Relaxed structures from a DFT study of cleavage through a sheet of Sb on N sites in the (10-10) plane of AlN (P63mc); wurtzite structure, 1.62 Sb per nm² or 1 per 4 primitive cells of the plane, neutral cell, cut between atomic planes 1.79 Å apart, with Al and N outermost on both sides

They can include metastable forms, forms that only their symmetry keeps from distorting, and reference structures, such as a clean host or a free molecule. Many lattices were held, and may come from another functional. Learned potentials proposed many of the starting structures, and made any amorphous part.

A slab (32 Al, 31 N and 1 Sb atoms), relaxed in r2SCAN with the first 16 atoms held:
64
Lattice="6.2097 -4.9754 0 6.2097 4.9754 0 0 0 21.5" pbc="T T F"
N 6.209 -4.375 9.835
Al 3.104 -2.476 9.835
Al 6.209 -2.476 9.835
Al 9.314 -2.476 9.835
N 3.104 0.6 9.835
N 6.209 0.6 9.835
N 9.314 0.6 9.835
Al 6.209 2.499 9.835
Al 6.209 -4.964 11.628
N 3.104 -1.887 11.628
N 6.209 -1.887 11.628
N 9.314 -1.887 11.628
Al 3.104 0.011 11.628
Al 6.209 0.011 11.628
Al 9.314 0.011 11.628
N 6.209 3.088 11.628
N 3.104 -2.389 6.316
N 6.209 -2.388 6.316
N 9.314 -2.389 6.316
N 6.209 2.586 6.316
Al 6.209 -4.116 6.564
Al 3.104 0.858 6.565
Al 6.209 0.858 6.568
Al 9.313 0.858 6.565
Al 4.656 -1.797 7.031
Al 7.761 -1.797 7.031
Al 4.656 3.178 7.03
Al 7.761 3.178 7.03
N 1.551 0.095 7.103
N 4.656 0.095 7.105
N 7.762 0.095 7.105
N 10.866 0.095 7.103
N 4.656 -1.9 8.988
N 7.761 -1.9 8.988
Al 1.552 -0.029 9.015
Al 4.658 -0.03 9.019
Al 7.759 -0.03 9.019
Al 10.865 -0.029 9.015
N 4.656 3.077 8.989
N 7.761 3.077 8.989
Al 4.667 -2.478 12.498
Al 7.751 -2.478 12.498
N 1.536 0.603 12.541
N 4.66 0.597 12.481
N 7.758 0.597 12.481
N 10.882 0.603 12.541
Al 4.658 2.481 12.477
Al 7.759 2.481 12.477
N 4.673 -1.843 14.314
N 7.745 -1.843 14.314
Al 4.69 0.07 14.348
Al 7.727 0.07 14.348
N 4.643 3.12 14.286
N 7.774 3.12 14.286
Al 1.647 0.02 14.398
Al 10.77 0.02 14.398
Al 3.096 2.397 14.955
Al 9.322 2.397 14.955
Al 6.209 2.455 15.024
N 3.171 0.653 15.115
N 6.209 0.675 15.135
N 9.246 0.653 15.115
Al 6.209 -2.409 15.165
Sb 6.209 -4.555 16.513

A periodic cell of the crystal with a sheet of the guest (32 Al, 31 N and 1 Sb atoms), relaxed in r2SCAN with its height free:
64
Lattice="6.2097 -4.9754 0 6.2097 4.9754 0 0 0 10.9685" pbc="T T T"
N 3.12 -1.911 0.897
N 9.302 -1.911 0.897
Al 3.087 -0.003 0.909
Al 9.335 -0.003 0.909
N 6.211 -1.735 0.988
Al 6.211 0.138 0.982
N 6.211 2.95 1.001
Al 6.211 4.814 1.32
Al 4.683 -2.47 1.835
Al 7.74 -2.47 1.835
N 4.615 0.593 1.855
N 7.807 0.593 1.855
Al 4.607 2.46 1.864
Al 7.815 2.46 1.864
N 1.594 0.584 1.956
N 10.829 0.584 1.956
Al 4.663 -0.008 3.639
Al 7.759 -0.008 3.639
N 4.662 -1.905 3.655
N 7.76 -1.905 3.655
Al 1.587 0.006 3.729
Al 10.836 0.006 3.729
N 4.651 3.08 3.662
N 7.771 3.08 3.662
N 6.211 -4.395 4.6
Al 3.113 -2.488 4.564
Al 6.211 -2.494 4.575
Al 9.309 -2.488 4.564
N 3.145 0.595 4.567
N 6.211 0.584 4.551
N 9.277 0.595 4.567
Al 6.211 2.491 4.561
Al 3.157 -0.003 6.325
Al 9.265 -0.003 6.325
Al 6.211 -4.962 6.412
N 3.116 -1.896 6.361
N 6.211 -1.922 6.388
N 9.306 -1.896 6.361
Al 6.211 -0.019 6.351
N 6.211 3.088 6.372
N 1.635 0.583 7.226
N 4.681 0.599 7.249
N 7.741 0.599 7.249
N 10.788 0.583 7.226
Al 4.653 2.472 7.242
Al 7.769 2.472 7.242
Al 4.65 -2.474 7.318
Al 7.772 -2.474 7.318
Al 1.885 -0.171 8.933
Al 10.537 -0.171 8.933
N 4.603 -1.729 9.069
N 7.819 -1.729 9.069
Al 4.674 0.151 9.081
Al 7.749 0.151 9.081
N 4.592 2.948 9.07
N 7.831 2.948 9.07
Sb 6.211 -4.293 10.077
Al 3.174 -2.503 10.052
Al 9.248 -2.503 10.052
Al 6.211 -1.884 10.06
N 3.177 0.594 10.064
N 6.211 0.588 10.071
N 9.246 0.594 10.064
Al 6.211 2.59 10.057
